Calculated properties

Calculations on the V_C–O complex in cubic TiC (space group Fm-3m, no. 225) (O neighboring 6 Ti, incl. C vacancy formation, μ_O from O2(g), μ_C from pure C) with PBEsol on rescaled r2SCAN geometries (remark: not checked against measurements) yield an E_sol (no ZPE) of -4.38 eV and a zero-point-corrected dissolution energy (zero-point term from r²SCAN) of -4.35 eV.
With optB88-vdW//rev-vdW-DF2, we obtain for CH3CH2OH* on hfac-precovered Ir(111) (1.9 hfac/nm²) (1.61 nm² cell, hfac: hexafluoroacetylacetonate) (remark: the same calculation in rev-vdW-DF2 missed its lab check on clean surfaces) an adsorption energy, with more negative values meaning stronger binding of -1.21 eV.
With PBEsol on HSE06 geometries, we obtain for Ge on Y's site next to Ge on Y's site in cubic Y2O3 (space group Ia-3) (charge +1, spin 1/2, on the Y site with 6 O at a mean 2.28 Å and the Y site with 6 O at a mean 2.28 Å, about C1 symmetry) (remark: this charge is never the stable one) a combined contribution of all germanium atoms to the net spin magnetisation of 0.44 electrons, a combined contribution of all oxygen atoms to the net spin magnetisation of 0.51 electrons and a combined contribution of all yttrium atoms to the net spin magnetisation of 0.06 electrons.
Calculations on an O atom (neighbours Zn at 2.00 Å (which has 4 O), Zn at 2.07 Å (5 O), In at 2.11 Å (5 O), In at 2.17 Å (6 O)) in amorphous In-Zn oxide (In:Zn = 1:2) (defect-free, quenched sample 4, 1 eV broadening, energy scale calibrated to ZnO's measured peak) with r2SCAN with a full core hole (remark: such values missed their lab check; a learned potential made the glass) yield an onset energy of the oxygen K-edge NEXAFS spectrum at the 0.25 Mb level of 531.59 eV, an O K-edge XAS centroid (528–548 eV) of 538.41 eV, an E_peak (O K-edge XAS, peak 1 of 3) of 533.8 eV, a photon energy of O K-edge absorption peak 2 of 3 of 535.7 eV and an O K-edge photoabsorption peak location (no. 3 of 3) of 537.5 eV.
With transition-state theory on r2SCAN+rVV10, we obtain for the reaction O-H* + O-Ga(OH)2* → (O)2Ga(OH)* + H2O (condensation; following O-H* + GaMe3 → O-GaMe2* + CH4 and then O-GaMe2* + H2O → O-GaMe(OH)* + CH4 and then O-GaMe(OH)* + H2O → O-Ga(OH)2* + CH4; the grafted Ga is bonded to one O and one OH of the surface) on amorphous SiO2 with 4.1 OH per nm² (1.45 nm² cell) (remark: not checked against measurements; one patch of a glass that a learned potential made; the products lie above the transition state) a log10 of the first-order rate constant for barrier crossing in 1/s at 100 °C of 8.1, a log10 of the first-order rate constant for barrier crossing in 1/s at 200 °C of 9.0, a log10 of the first-order rate constant for barrier crossing in 1/s at 300 °C of 9.6 and a log10 of the first-order rate constant for barrier crossing in 1/s at 400 °C of 10.0.
Calculations on Mn_Hf in tetragonal HfSiO4 (space group I41/amd, no. 141) (charge +1, spin 2, about Cs symmetry, nucleus: O with 1 Si at 1.64 Å, 1 Mn at 1.89 Å and 1 Hf at 2.19 Å, 1.89 Å from the atom with the most spin, mean of 2 alike) with PBEsol on HSE06 geometries (remark: the ground state is unsure) yield a ¹⁷O isotropic hyperfine coupling constant of -0.04 MHz, an anisotropic part b of the ¹⁷O hyperfine interaction (A∥ = a_iso + 2b) of 2.40 MHz and a N↑ − N↓ in the atom's Voronoi cell of 0.000 electrons.
With r2SCAN+rVV10 + transition-state theory with a kT/h prefactor, we obtain for an O vacancy near the interface of SiO2 on Si-strained Si0.5Ge0.5(001) (0.9 Å into the Si0.5Ge0.5 from interface 1, total charge 0, reaction: Si-Si + HF → Si-F + H-Si) (remark: one path at one site in one model; the reactants have a lower arrangement; not checked against measurements) a base-10 logarithm of the zero-point-corrected forward rate in s⁻¹ at 125 °C of 4.4 and a base-10 logarithm of the zero-point-corrected forward rate in s⁻¹ at 400 °C of 8.1.
With LAK on r2SCAN geometries, we obtain for InAlP2 (P-4m2) with C on 12.5% of the In sites (1.4×10²¹ cm⁻³) (ordered alloy, periodic array of neutral dopants, at the undoped r2SCAN lattice, site symmetry m, no spin-orbit coupling) (remark: not checked against measurements; another form is close in energy, and other methods may prefer it) a C contribution to the conduction band minimum of 2.2 % and a conduction band edge spin splitting (minority minus majority) of 0.013 eV.
With PBEsol on HSE06 geometries, we obtain for vanadium (V, which isn't a vacancy) on B's site in BN (space group F-43m) (charge 0, spin 1, about Td symmetry, nucleus: B with 4 N at 1.52 to 1.58 Å, 2.61 Å from the atom with the most spin, mean of 12 alike) a ¹¹B Fermi contact term A_iso of 7.90 MHz, an A_dip(¹¹B) (A∥ = A_iso + 2A_dip) of 1.36 MHz, a boron-11 quadrupole coupling constant (QCC) of 0.32 MHz and a N↑ − N↓ in the atom's Voronoi cell of 0.012 electrons.
With DFT (PBEsol), we obtain for silicon hopping between interstitial positions in AlAs (path: the lowest for long-range travel, charge +2) (remark: not checked against measurements) a ΔP_min, lowest principal value of the transition-state elastic dipole tensor less the orientational average of the ground-state one (P > 0 for expansion) of -2.2 eV, a second-largest eigenvalue of the migration dipole tensor P_sad − ⟨Pgs⟩, ground state averaged over its orientations, positive sign for dilation of 6.2 eV and a largest eigenvalue of ΔPij = Pij(saddle) − ⟨Pij(ground state)⟩ averaged over orientations (positive for lattice expansion) of 6.2 eV.
With LAK on r2SCAN geometries, we obtain for GaP (space group F-43m) doped with 7.7×10²⁰ cm⁻³ Cd occupying 3.12% of the Ga sublattice (without spin-orbit coupling, periodic arrangement of neutral dopant atoms, undoped bulk r2SCAN cell dimensions) (remark: not checked against measurements) a zone-folding-corrected Fermi velocity ratio vF(doped)/vF(undoped band) of 0.95, a spectral weight of the unfolded band at the Fermi surface of 80 %, a projection of the band onto Cd atoms at the Fermi surface of 5.1 % and a host band weight on the substitution site before doping (at the Fermi surface) of 0.8 %.
Calculations on TS2, oxidation of Si-Si by H2SO5 in water, cluster SiHF2-SiH3 (silicon model) (3 further explicit waters, etchant at 1 mol/L, its parts already together, multistep oxidation; at this point: Si-O forms, Si-Si breaks, O-O breaks and H transfer) with B3LYP-D4/C-PCM yield a d(Si–Si) for the bond to the leaving group of 2.416 Å and a magnitude of the unstable-mode frequency of 401 1/cm.